{"formula": "Mg3Ni2RhIn3", "sg": "P-62m", "xc": "r²SCAN", "interband ε2 (0.5 eV)": 74, "interband ε2 (0.75 eV)": 55, "interband ε2 (1 eV)": 26, "interband ε2 (1.25 eV)": 25, "interband ε2 (1.5 eV)": 20, "interband ε2 (2 eV)": 14}
{"formula": "In₂Hf₅", "sg": "C2/m", "xc": "r²SCAN", "interband ε2 (0.5 eV)": 80, "interband ε2 (0.75 eV)": 39, "interband ε2 (1 eV)": 32, "interband ε2 (1.25 eV)": 28, "interband ε2 (1.5 eV)": 27, "interband ε2 (2 eV)": 20}
{"formula": "wurtz-stannite MgCu₂SiS₄", "xc": "r²SCAN", "mean Bader charge (Cu) [e]": 0.53, "mean Bader charge (Mg) [e]": 1.68, "mean Bader charge (Si) [e]": 2.65, "mean Bader charge (S) [e]": -1.35}
{"formula": "Bi₂In₂Ca", "sg": "P6₃/mmc", "xc": "r2SCAN+rVV10", "states at Fermi level with spin-orbit coupling [per eV per atom]": 0.10}
{"formula": "PtSrBa", "sg": "P3m1", "xc": "r2SCAN+rVV10", "mean Bader basin volume (Ba) [Å³]": 40.4, "mean Bader basin volume (Sr) [Å³]": 38.6, "mean Bader basin volume (Pt) [Å³]": 45.2}
{"formula": "ScPS₄", "sg": "P2₁/c", "xc": "r2SCAN+rVV10", "field gradient Vzz (Sc) [×10²¹ V/m²]": -1.48, "field gradient's asymmetry (Sc)": 0.71, "quadrupole coupling size (Sc) [MHz]": 7.89, "highest NQR line (Sc) [MHz]": 1.60, "field gradient Vzz (P) [×10²¹ V/m²]": -1.69, "field gradient's asymmetry (P)": 0.41}
{"formula": "In₂La₃Ba", "sg": "Pm", "xc": "r²SCAN", "shear modulus [GPa]": 16.9, "Young's modulus [GPa]": 43.3, "Poisson ratio": 0.28, "density [g/cm³]": 6.20, "hydrostatic bulk modulus [GPa]": 32.0, "universal anisotropy index": 0.28}
{"formula": "Ni₆Ho₃Si₂", "sg": "Im3̄m", "xc": "r²SCAN", "shear modulus [GPa]": 76.7, "Young's modulus [GPa]": 193, "Poisson ratio": 0.26, "density [g/cm³]": 9.19, "hydrostatic bulk modulus [GPa]": 133, "universal anisotropy index": 0.22}
{"formula": "Cr₂ScNa₃Te₆", "sg": "C2/m", "xc": "r2SCAN+rVV10", "sizes of spin moments (with spin-orbit coupling, Cr) [μB]": 3.20}
{"formula": "AlIn₃Na₄S₈", "sg": "R3̄m", "xc": "r²SCAN", "mean Bader charge (Na) [e]": 0.86, "mean Bader charge (In) [e]": 1.46, "mean Bader charge (Al) [e]": 2.33, "mean Bader charge (S) [e]": -1.27}
{"formula": "Ga₂Cu₂Sr₃", "sg": "Pbcm", "xc": "r²SCAN", "net magnetic moment [μB per atom]": 0.03}
{"formula": "ZnMnZr₂", "sg": "P4/mmm", "xc": "r²SCAN", "formation energy [eV per atom]": -0.15}
{"formula": "Pd₃BaSb", "sg": "Imma", "xc": "r²SCAN", "interband ε2 (0.5 eV)": 40, "interband ε2 (0.75 eV)": 27, "interband ε2 (1 eV)": 17, "interband ε2 (1.25 eV)": 14, "interband ε2 (1.5 eV)": 21, "interband ε2 (2 eV)": 16}
{"formula": "CsKEu2Bi2", "sg": "P4mm", "xc": "r2SCAN+rVV10 shifted to the HSE06 gap", "refractive index at long wavelengths": 2.58, "electronic permittivity": 6.67, "refractive index at 589 nm": 2.63, "birefringence at long wavelengths": 0.150, "birefringence at 589 nm": 0.015, "onset of direct absorption at 1 per μm [eV]": 1.31}
{"formula": "BiEu₂Ba₂AsO", "sg": "I4mm", "xc": "r2SCAN+rVV10", "field gradient Vzz (Eu) [×10²¹ V/m²]": -21.1, "field gradient's asymmetry (Eu)": 0.01, "quadrupole coupling size (Eu) [MHz]": 461, "highest NQR line (Eu) [MHz]": 138, "field gradient Vzz (Bi) [×10²¹ V/m²]": -2.43, "field gradient's asymmetry (Bi)": 0.00}
{"formula": "Pt₆RhHf", "sg": "P4/mmm", "xc": "r²SCAN", "colour CIELAB (L*)": 83, "colour CIELAB (a*)": -3, "colour CIELAB (b*)": 0.00, "colour CIELAB (C*)": 3}
{"formula": "Zn₈TeSe₇", "sg": "F4̄3m", "xc": "r²SCAN", "field gradient Vzz (Te) [×10²¹ V/m²]": 0.00}
{"formula": "Al₃Rh₄Ti", "sg": "P4/mmm", "xc": "r²SCAN", "bulk modulus [GPa]": 213}
{"formula": "ZnTi₄GeN₂", "sg": "P6̄m2", "xc": "r²SCAN", "permittivity at 633 nm (ε1)": -0.93, "permittivity at 633 nm (ε2)": 18}
{"formula": "Ag₅LiBr₂Cl₄", "sg": "Amm2", "xc": "r2SCAN+rVV10", "mean electron effective mass [electron masses]": 0.32}
{"formula": "Mn4Ir7Ge6", "sg": "Im-3m", "xc": "r²SCAN", "unscreened plasma energy of free electrons [eV]": 2.64, "lowest plasmon [eV]": 21.96, "sunlight absorbed by an opaque piece [%]": 51, "daylight through a 10 nm film [%]": 20, "mean interband ε2 from 800 to 2500 nm": 20}
{"formula": "LiMnPO4", "sg": "Pnma", "xc": "r2SCAN+U shifted to the HSE06 gap", "refractive index at long wavelengths": 1.67, "electronic permittivity": 2.79, "refractive index at 589 nm": 1.68, "birefringence at long wavelengths": 0.007, "birefringence at 589 nm": 0.006, "Abbe number": 67, "expt.": "refractive index = 1.673 (at 589 nm, greatest principal value), size of the birefringence = 0.01 (lithiophilite, single crystal, at 589 nm)"}
{"formula": "GaHfRu₂", "sg": "Fm3̄m", "xc": "r²SCAN", "volume [Å³ per atom]": 15.2}
{"formula": "FePoBr₆", "sg": "P1̄", "xc": "r2SCAN+U+rVV10", "distance to the next valence band of its spin [eV]": 0.23}